compound & case & functional & remark & log10(k_rev/s⁻¹) at 300 °C, per site at unit coverages \\
\hline
reaction Ru(C6H6)(tmm)* → Ru(cyclo[CCHCHCHCHCH])(tmm)* + H* on Ru(0001) & tmm: trimethylenemethane & harmonic transition-state theory on rev-vdW-DF2 & this method missed its lab check on barriers; an adsorbate's ring lies on the surface, and has nearly left its metal & -20.9 \\
SiH3Cl* → SiH3* + Cl* on TaSi2(10-12), Si-terminated, 7.9 CH3 nm⁻² precoverage & simulation cell of 1.53 nm² in the surface plane & harmonic transition-state theory on optB88-vdW//rev-vdW-DF2 & the same calculation in rev-vdW-DF2 missed its lab check on clean surfaces' barriers; the surface itself rearranges; the layer has a lower arrangement that the search missed; the barrier may be far too high, as the path may not begin at the reactant's lowest pose; the saddle has no imaginary mode on a rigid slab; further bonds break past the saddle & -2.9 \\
Si2H6(a) → SiH3SiH2(a) + H(a) on Rh(211) precovered with 1.7 hexafluoroacetylacetonato ligands/nm² & 1.78 nm² cell, hfac: hexafluoroacetylacetonate & harmonic transition-state theory on r²SCAN+rVV10//rev-vdW-DF2 & the same calculation in rev-vdW-DF2 missed its lab check on clean surfaces' barriers; the layer rearranges into a higher form than its reference, and a lower one may exist; an adsorbate has partly split; an adsorbed state may be short-lived; the layer has a lower arrangement that the search missed; the search may have missed a lower arrangement of the layer; the saddle is mainly another motion than the bond's breaking; the slab's lower magnetic state isn't used & -19.6 \\
Mo(C6H6)2* → Mo(C6H6)* + C6H6* on Mo(110) precovered with 11.4 O atoms/nm² & simulation cell of 1.75 nm² in the surface plane & harmonic transition-state theory on optB88-vdW//rev-vdW-DF2 & the same calculation in rev-vdW-DF2 missed its lab check on clean surfaces' barriers; the layer rearranges into a higher form than its reference, and a lower one may exist; the layer has a lower arrangement that the search missed; the path may rise further; only an estimate, as no saddle converged & 0.9 \\
the reaction C2H2* → 2 CH* on Si-terminated Mo3Si(110) precovered with 17.7 Si per nm² & 1.35 nm² cell & harmonic transition-state theory on RPBE//rev-vdW-DF2 & the surface itself rearranges; an adsorbed state may be short-lived; the search may have missed a lower arrangement of the layer; the barrier may be too low, as DFT didn't follow the whole path & -3.7 \\
the reaction Ni(dmap)2* → Ni(dmap)* + dmap* on Ni/Si-terminated NiSi(111) precovered with 13.0 Si per nm² & 1.54 nm² cell, dmap: 1-dimethylamino-2-propoxide & harmonic transition-state theory on r²SCAN+rVV10//rev-vdW-DF2 & the same calculation in rev-vdW-DF2 missed its lab check on clean surfaces' barriers; the surface itself rearranges; the search may have missed a lower arrangement of the layer & -21.2 \\